First-principles data

ferroelectric lithium niobate (R3c, no. 161), [11-20] axis strained uniaxially by +2.4% by PBE => mean lateral strain ε$_{lat}$ -0.515 %
Pb$_{2}$MgSe$_{2}$Te (P-3m1, no. 164), [0001] axis strained uniaxially by +1.6% by PBEsol => mean lateral strain ε$_{lat}$ -0.555 %
Ba2ZrSnO6 (P4/mmm), +1.5% uniaxial strain along [001] by PBEsol => mean lateral strain ε$_{lat}$ -0.324 %
scandium oxide (R3m, no. 160), [11-20] axis strained uniaxially by -1.2% by PBEsol => mean lateral strain ε$_{lat}$ 0.476 %
InGa4As5 (R3m), -1.6% uniaxial strain along [1-100] by PBE => mean lateral strain ε$_{lat}$ 0.380 %
SrGaAl$_{2}$Si (P-3m1, no. 164), [1-100] axis strained uniaxially by -1% by r²SCAN => mean lateral strain ε$_{lat}$ 0.357 %
ilmenite (TiFeO$_{3}$), [0001] axis strained uniaxially by -1% by PBEsol => mean lateral strain ε$_{lat}$ 0.274 %
HfPt$_{2}$Se$_{6}$ (P-3m1, no. 164), [1-100] axis strained uniaxially by +0.5% by PBE+D3(BJ) => mean lateral strain ε$_{lat}$ -0.150 %
TiCoSi (P-62m, no. 189), [1-100] axis strained uniaxially by -2% by PBE => mean lateral strain ε$_{lat}$ 0.581 %
FePt$_{2}$Ni (P4/mmm, no. 123), [001] axis strained uniaxially by +2% by PBEsol => mean lateral strain ε$_{lat}$ -0.640 %
α-silicon nitride, [1-100] axis strained uniaxially by -3% by PBEsol => mean lateral strain ε$_{lat}$ 0.786 %
Zn5S3Se2 (R3m), -2.4% uniaxial strain along [1-100] by LDA => mean lateral strain ε$_{lat}$ 0.737 %